With DFT-PBEsol, we obtain for Sr2Sc2Ag2Te3Se3 (space group Amm2) a calculated band gap of 0.46 eV.
Calculations on the (100) surface of tetragonal AgCuIn₂S₄ (space group #121) (8.5 Å thick film) with vdW-DF3-opt2 yield an electron affinity of 5.48 eV.
With rVV10, we obtain for a sheet of Sb2Te3 (space group P-3m1) (3 layers) a calculated smallest direct gap of 0.366 eV.
With PET-OMat-S (machine-learned potential), we obtain for tetragonal Sc₄CS₃ (space group #139) an energy of formation of -1.58 eV per atom.
With OFR2, we obtain for Te substituting for P (4-fold site) in WP2 (space group Cmc21) (1 in 24) a density of states within about 0.4 eV of the Fermi level of 0.195 states/eV per atom.
With DFT-PBEsol, we obtain for Sr substituting for Rb in RbGaCr2O8 (space group C2/m) (1 in 4) a net spin moment of the cell of 1 μB and a largest spin moment on one atom of 0.185 μB.
Calculations on a germanium atom occupying a sulfur lattice site (Ge_S) in galena (PbS) (1/16 substitution) with DFT-HSE06 (remark: doubtful: the moment doesn't fit the electron count, so bands are partly filled on this k-mesh) yield a calculated gap between filled and empty levels of 0.000 eV, a net spin moment of the cell of 1 μB and a largest spin moment on one atom of 0.328 μB.
With DFT-r2SCAN, we obtain for neutral antisite tellurium on the iodine sublattice (Te_I) in tetragonal Rb₂TeBr₄I₂ (space group #87) (36-atom host supercell) a mean outward shift of the defect site's first shell of neighbours of -0.178 Å and a largest shift of a host atom of 0.178 Å.
With vdW-DF, we obtain for a neutral vacant copper site (Va_Cu) in tetragonal AgCu₂I₄ (space group #111) (28-atom host supercell, chemical potentials taken from the elemental phases) (remark: doubtful: it includes the strain energy of another functional's geometry) a defect formation energy of 0.53 eV.
Calculations on a neutral F vacancy in NbGaF6 (space group P312) (24-atom cell) with HISS yield a calculated gap between filled and empty levels of 3.012 eV and a net spin moment of the cell of 1 μB.
With DFT-HSE06, we obtain for the neutral indium self-interstitial (Inᵢ) in orthorhombic In₆P₂AsSb₃ (space group #25) (24-atom host supercell) a calculated gap between filled and empty levels of 0.000 eV.
Calculations on a neutral vacant cobalt site (Va_Co) in tetragonal Y₂RhCoC (space group #123) (30-atom host supercell, chemical potentials taken from the elemental phases) with MS1 (remark: doubtful: it includes the strain energy of another functional's geometry) yield a defect formation energy of 2.83 eV.
Calculations on tetragonal Ti₃FeCoZn (space group #139) with DFT-r2SCAN (remark: doubtful) yield an energy of formation of -0.30 eV per atom.
Calculations on a copper atom occupying a rhodium lattice site (Cu_Rh) in cubic SrMgRh₄ (space group #216) (Cu doping level: 6.25%) with HSE12 (remark: doubtful: the average over energy may be far from the value at the Fermi level itself, and can even change the other way) yield a density of states within about 0.4 eV of the Fermi level of 0.424 states/eV per atom.
Calculations on a neutral vacant manganese site (Va_Mn) (site 2 of 2) in rhombohedral CrMn₃S₆ (space group #148) (30-atom host supercell) with DFT-PBEsol yield a density of states within about 0.4 eV of the Fermi level of 0.572 states/eV per atom, a spin polarisation near the Fermi level of -21.67 %, a net spin moment of the cell of 12.51 μB and a largest spin moment on one atom of 2.307 μB.
With HISS, we obtain for the (001) surface of RbLiBr2 (space group P4/nmm) (9.6 Å film) an ionization potential of 6.86 eV.
Calculations on a neutral vacant calcium site (Va_Ca) (site 2 of 2) in tetragonal SrCa₂YPd (space group #123) (30-atom host supercell) with r2SCAN+SOC yield a density of states within about 0.4 eV of the Fermi level of 0.897 states/eV per atom.
With DFT-HSE06, we obtain for the (112̄0) surface of rhombohedral Ba₂PI (space group #166) (4.7 Å thick film) a surface energy of 0.42 J/m².
Calculations on neutral antisite indium on the lanthanum sublattice (In_La) in tetragonal La₂NiIn₁₀ (space group #139) (26-atom host supercell, chemical potentials taken from the elemental phases) with DFT-PBEsol (remark: doubtful) yield a defect formation energy of 2.03 eV.
Calculations on a neutral vacant rubidium site (Va_Rb) in orthorhombic Rb₂PdCl₃I (space group #38) (28-atom host supercell) with DFT (LDA) yield a net spin moment of the cell of 1 μB and a largest spin moment on one atom of 0.294 μB.
With mBEEF, we obtain for monoclinic Fe₄TeSe₃S₄ (space group #8) a calculated band gap of 0.86 eV.
With SevenNet-l3i5+D3(BJ) (machine-learned potential), we obtain for monoclinic ScAlTaNbO₈ (space group #8) a volume of 13.0 Å³ per atom.
With DFT-HSE06, we obtain for the (110) surface of cubic Fr₂TlAlF₆ (space group #225) (6.4 Å thick film) an ionization potential of 7.51 eV.
With r2SCAN-L, we obtain for a neutral Al vacancy (site 1 of 2) in Sc2GaAl2N5 (space group R3m) (40-atom cell) (remark: doubtful: the moment doesn't fit the electron count, so bands are partly filled on this k-mesh) a net spin moment of the cell of 2.606 μB and a largest spin moment on one atom of 0.364 μB.
Calculations on the neutral hydrogen interstitial (Hᵢ) in tetragonal Sc₄O₅ (space group #87) (36-site supercell, μ_Sc at the Sc-rich limit) with r2SCAN+D3(BJ)-ATM (remark: doubtful: it includes the strain energy of another functional's geometry) yield a defect formation energy of 0.89 eV.
Calculations on Mn substituting for Ti in TiNb2Ru3 (space group P4/mmm) (1 in 4) with r2SCAN+rVV10 yield a density of states within about 0.4 eV of the Fermi level of 0.832 states/eV per atom, a spin polarisation near the Fermi level of 14.85 %, a net spin moment of the cell of 6.073 μB and a largest spin moment on one atom of 4.043 μB.
With MS-B86bl, we obtain for cubic ZrRuRhGa (space group #216) a density of states within about 0.4 eV of the Fermi level of 0.145 states/eV per atom.
With HSE12s, we obtain for a silver atom occupying a copper lattice site (Ag_Cu) in orthorhombic RhCu₂Al₄ (space group #65) (1/8 substitution) a density of states within about 0.4 eV of the Fermi level of 0.191 states/eV per atom.
Calculations on the (101̄0) surface of hexagonal CuIn (space group #191) (15.3 Å thick film) with WC yield a work function of 4.15 eV.
With PET-OMAD-S (machine-learned potential), we obtain for tetragonal CsHS (space group #87) a volume of 24.3 Å³ per atom.
With SevenNet-0+D3(BJ) (machine-learned potential), we obtain for monoclinic Sn₂GeSi (space group #11) a bulk modulus of 50 GPa.
With DFT-PBEsol, we obtain for a germanium atom occupying a vanadium lattice site (Ge_V) in scheelite-type YVO₄ (Ge doping level: 25%) a net spin moment of the cell of 1 μB and a largest spin moment on one atom of 0.117 μB.